wurtzite Al0.75Sc0.25N with Mg on 6.25% of the cation sites and compensating vacancies on 2.08% of the N sites (stress-free, one quasi-random Al33Sc12Mg3N47 cell, single domain) was studied in HSE06 (remark: not checked against measurements), where its piezoelectric coefficient e33 equals 2.42 C/m2, its piezoelectric coefficient e31 equals -0.68 C/m2, its piezoelectric coefficient e15 equals -0.26 C/m2 and its effective piezoelectric stress coefficient e31,f of a clamped film equals -2.03 C/m2.
Within r²SCAN+rVV10, wurtzite Al0.67Sc0.33N with 8.33% Ga on the cation sublattice ((0001) film at +3% biaxial strain, one quasi-random Al28Sc16Ga4N48 cell, single domain) (remark: not checked against measurements) is found to have a piezoelectric coefficient e33 of 3.62 C/m2, a piezoelectric coefficient e31 of -0.68 C/m2, a piezoelectric coefficient e15 of -0.07 C/m2 and an effective piezoelectric stress coefficient e31,f of a clamped film of -3.85 C/m2.
C/O co-substituted wurtzite-type Al0.67Sc0.33N with anion fractions x_C = 2.08% and x_O = 2.08% (stress-free, one quasi-random Al32Sc16CN46O cell, single domain) was studied in HSE06 (remark: not checked against measurements), where its piezoelectric coefficient e33 equals 2.54 C/m2, its piezoelectric coefficient e31 equals -0.73 C/m2, its piezoelectric coefficient e15 equals -0.23 C/m2 and its effective piezoelectric stress coefficient e31,f of a clamped film equals -2.35 C/m2.
Within r²SCAN+rVV10, the polar Pca2₁ phase of HfO2 with 3.12 cat.% Be and compensating vacancies on 1.56% of O sites ((001) film at -2% biaxial strain, one quasi-random Hf31BeO63 cell, single domain, axis 1 the long one and 3 along the polarization as counted from fluorite) (remark: not checked against measurements) is found to have a piezoelectric coefficient e33 of -1.08 C/m2, a piezoelectric coefficient e31 of -0.87 C/m2, a piezoelectric coefficient e32 of -1.51 C/m2, a piezoelectric coefficient e15 of 0.03 C/m2 and a piezoelectric coefficient e24 of 0.74 C/m2.
polar orthorhombic (Pca21) Hf0.5Zr0.5O2 with N on 3.12% of the anion sites and compensating vacancies on 1.56% of the O sites (stress-free, one quasi-random Hf16Zr16O61N2 cell, single domain, axis 1 the long one and 3 along the polarization as counted from fluorite) was studied in r²SCAN+rVV10 (remark: not checked against measurements), where its piezoelectric coefficient e33 equals -1.16 C/m2, its piezoelectric coefficient e31 equals -1.31 C/m2, its piezoelectric coefficient e32 equals -1.45 C/m2, its piezoelectric coefficient e15 equals -0.17 C/m2 and its piezoelectric coefficient e24 equals 0.66 C/m2.
Within GGA-PBEsol, Zn and Zr co-doped wurtzite AlN (8.33% and 8.33% of cation sites, respectively) ((0001) film at -2% biaxial strain, one quasi-random Al40Zn4Zr4N48 cell, single domain) (remark: not checked against measurements) is found to have a piezoelectric coefficient e33 of 1.48 C/m2, a piezoelectric coefficient e31 of -0.81 C/m2, a piezoelectric coefficient e15 of -0.51 C/m2 and an effective piezoelectric stress coefficient e31,f of a clamped film of -1.32 C/m2.
polar orthorhombic (Pca21) ZrO2 ((001) film at +3% biaxial strain, single domain, axis 1 the long one and 3 along the polarization as counted from fluorite) was studied in GGA-PBEsol (remark: not checked against measurements), where its piezoelectric coefficient e33 equals -2.50 C/m2, its piezoelectric coefficient e31 equals -3.73 C/m2, its piezoelectric coefficient e32 equals -2.42 C/m2, its piezoelectric coefficient e15 equals -0.76 C/m2 and its piezoelectric coefficient e24 equals 0.48 C/m2.
Ga and Y co-doped wurtzite AlN (12.5% and 12.5% of cation sites, respectively) (stress-free, one quasi-random Al36Ga6Y6N48 cell, single domain) was studied in r²SCAN (remark: not checked against measurements), where its piezoelectric coefficient e33 equals 1.60 C/m2, its piezoelectric coefficient e31 equals -0.64 C/m2, its piezoelectric coefficient e15 equals -0.37 C/m2 and its effective piezoelectric stress coefficient e31,f of a clamped film equals -1.25 C/m2.
wurtzite Al0.83Sc0.17N with 12.5% Lu on the cation sublattice (stress-free, one quasi-random Al34Sc8Lu6N48 cell, single domain) was studied in r²SCAN+rVV10 (remark: not checked against measurements), where its piezoelectric coefficient e33 equals 2.30 C/m2, its piezoelectric coefficient e31 equals -0.74 C/m2, its piezoelectric coefficient e15 equals -0.26 C/m2 and its effective piezoelectric stress coefficient e31,f of a clamped film equals -2.05 C/m2.
Within r²SCAN+rVV10, the polar Pca2₁ phase of HfO2 with 9.38 cat.% Zn and compensating vacancies on 4.69% of O sites (stress-free, one quasi-random Hf29Zn3O61 cell, single domain, axis 1 the long one and 3 along the polarization as counted from fluorite) (remark: not checked against measurements) is found to have a piezoelectric coefficient e33 of -0.99 C/m2, a piezoelectric coefficient e31 of -0.36 C/m2, a piezoelectric coefficient e32 of -0.99 C/m2, a piezoelectric coefficient e15 of 0.14 C/m2 and a piezoelectric coefficient e24 of 0.75 C/m2.
wurtzite ZnO with 16.7% Mg on the cation sublattice ((0001) film at +3% biaxial strain, one quasi-random Zn40Mg8O48 cell, single domain) was studied in LDA (remark: not checked against measurements), where its piezoelectric coefficient e33 equals 1.97 C/m2, its piezoelectric coefficient e31 equals -0.49 C/m2, its piezoelectric coefficient e15 equals -0.40 C/m2 and its effective piezoelectric stress coefficient e31,f of a clamped film equals -1.92 C/m2.
Within r²SCAN, HfO2 in the polar orthorhombic Pca2_1 phase ((111) film at 0% biaxial strain, single domain, axis 1 the long one and 3 along the polarization as counted from fluorite) (remark: not checked against measurements) is found to have a piezoelectric coefficient e33 of -1.28 C/m2, a piezoelectric coefficient e31 of -1.81 C/m2, a piezoelectric coefficient e32 of -1.45 C/m2, a piezoelectric coefficient e15 of -0.29 C/m2 and a piezoelectric coefficient e24 of 0.63 C/m2.